Computed values

crystal & case & method & remark & common logarithm of the fraction of sites occupied by the intact molecule at equilibrium at 250 °C, disregarding reactions \\
\hline
O-terminated TiN(111) with 1 ML O on the sites of the next N layer and H on 1/3 of the O atoms & Mo(C6H6)2 adsorbed, cell footprint 0.93 nm², gas pressure set to 10 Pa & transition-state theory on r2SCAN+rVV10 & not checked against measurements; a structure isn't fully relaxed & -3.9 \\
clean Cu(111) surface & (1-ethyl-1,4-cyclohexadiene)(ethylbenzene)ruthenium adsorbed on a full inhibitor layer of aniline (bound by aniline → C6H6N* + ½ H2; 5.4 per nm²), cell footprint 1.48 nm², gas pressure set to 10 Pa & transition-state theory on optB88-vdW//r2SCAN+rVV10 & not checked against measurements; with estimated vibrations & -7.2 \\